Simulation summary

Ca replacing Al in wurtzite aluminum nitride (charge +1, spin 1, about Cs symmetry, nucleus: Al with 4 N at 1.85 to 1.94 Å, 1.94 Å from the atom with the most spin, mean of 2 alike) was studied in r²SCAN on HSE06 geometries (remark: the isotropic part lacks core polarization), where its ²⁷Al isotropic hyperfine coupling constant equals -11.0 MHz and its b(²⁷Al) = (A_∥ − A_iso)/2 equals 0.35 MHz. Within hybrid DFT (HSE06), Mn replacing Al in alpha-alumina (R-3c) (charge 0, spin 2, about C1 symmetry, nucleus: Al with 6 O at 1.85 to 1.97 Å, 2.81 Å from the atom with the most spin) (remark: the isotropic part lacks core polarization) is found to have a ²⁷Al isotropic hyperfine coupling constant of 2.52 MHz and a b(²⁷Al) = (A_∥ − A_iso)/2 of 0.92 MHz.